Q: What does PBEsol give for the (100) Cu2Sb-type AlMnGe surface (5.8 Å thick film)?
A: The net magnetic moment μ is 0.8 Bohr magnetons per atom.

Measurements on AlMn2V (Fm-3m) find a = 5.932 Å (L2_1).
Task: estimate the r²SCAN result for cubic AlMn2V in Fm-3m (remark: doubtful).
Answer: lattice parameter a 6.059 Å

Task: estimate the r²SCAN result for ZrSi2-type HfGe2.
Answer: average DOS within approximately ±0.4 eV of the Fermi level 0.272 states/eV per atom

Task: estimate the HSE06@PBE result for the (11-20) surface of Sn2GeSeTe2 in P3m1 (6.4 Å film).
Answer: ionization potential 4.7 eV

Q: What does revPBE give for monoclinic Mn3MgCaO8 in Cm (remark: doubtful)?
A: The reciprocal of the direction-averaged inverse hole effective mass is 5.383 m_e.

Q: What does PBE+D3 give for a neutral iodine vacancy defect in a sheet of Zn2PI (simulation box of 36 atoms)?
A: The E_vac − EF is 4.8 eV.

When bulk GaN (zincblende, F-43m) is measured, the band gap is 3.28 eV (0 K).
Q: What does PBEsol give for the (110) surface of zinc-blende GaN in F-43m (8.0 Å film)?
A: The theoretical electronic band gap is 1.4 eV.

Task: estimate the PBE0 result for cubic perovskite SrCsCl3.
Answer: theoretical electronic band gap 7.1 eV

Q: What does PBEsol give for the (010) monoclinic ordered Hf0.5Zr0.5H2 surface in C2/m (3.5 Å thick film)?
A: The γ_surf is 1.9 J/m^2.

As measured, SiO2 (phase not stated) has a band gap of 9.0 eV (indirect).
Task: estimate the GLLB-SC result for orthorhombic SiO2 in C2221.
Answer: theoretical electronic band gap 10.1 eV

Task: estimate the PBEsol result for monoclinic Ga9Nb2Zr in C2/m.
Answer: mass density 7.847 g/cm³, mean distance to the closest neighbouring atom 2.677 Å, lattice parameter a 13.92 Å, unit cell dimension b 5.383 Å, cell length c 5.159 Å and angle between the a and c axes of the conventional cell 97.90 degrees

Q: What does PBE+D3 give for a sulfur atom occupying a phosphorus lattice site in rhombohedral K4PCl in R-3m (substitution level 1/4)?
A: The average DOS within approximately ±0.4 eV of the Fermi level is 0.121 states/eV per atom.

Q: What does r²SCAN give for triclinic Cu5SbAsO10 in P1 (remark: doubtful)?
A: The net magnetic moment μ is 0.3 Bohr magnetons per atom.

Q: What does PBE give for triclinic WHf3O8 in P1?
A: The theoretical electronic band gap is 0.0 eV.

Q: What does PET-MAD-S 1.6 (machine-learned potential) give for a fluorine atom occupying a nitrogen lattice site (next to 2 Hf and 4 Ti) in tetragonal TiHf3C2N2 in P4mm (substitution level 1/8)?
A: The substitution energy is -0.9 eV.

Task: estimate the r²SCAN result for a neutral sulfur vacancy defect (next to 3 Re) in rhombohedral Re3MoS4Te4 in R3m (vs. pure elements, 24 atoms/cell) (remark: doubtful: it includes the strain energy of another functional's geometry).
Answer: E_form 4.0 eV

Task: estimate the PBE result for monoclinic In4As2NSb in Pm.
Answer: volume per atom 27 Å³/atom

Q: What does MACE-MPA-0 (machine-learned potential) give for orthorhombic Al3AsN2 in Cmc21?
A: The formation enthalpy is -1.0 eV/atom.

Q: What does PBEsol give for monoclinic ordered TiSi0.5Ge0.5 in C2/m?
A: The average DOS within approximately ±0.2 eV of the Fermi level is 0.546 states/eV per atom and the average Fermi velocity is 3.374 10⁵ m/s.

Q: What does TPSS give for orthorhombic Mg6SiSnGe in Imm2?
A: The ΔH_mix relative to Mg6SiGe2 (Immm) and Mg6SiSn2 (Immm) is 6.918 meV atom⁻¹.

Q: What does PET-OMat-S (machine-learned potential) give for orthorhombic Al3As2P in Imm2?
A: The volume per atom is 23 Å³/atom.

Q: What does LAK give for the (010) monoclinic Al2GaInP4 surface in Cm (3.9 Å thick film)?
A: The ionization potential is 6.1 eV.

Q: What does PBE+D3(BJ) give for monoclinic Pt2HfSSe5 in Cm?
A: The average layer-to-layer distance is 5.630 Å.

Task: estimate the HSE06@PBE result for the (110) surface of sinoite (Si2N2O) (18.9 Å thick film).
Answer: electron affinity 2.4 eV